DFT results

## ZrGeTe₄ (Cmc2₁)
derived from a calculation of effective masses (r2SCAN on HSE06+D3's structure, without spin-orbit coupling) results
mean intralayer effective mass of holes with the r²SCAN functional: 0.46 m_e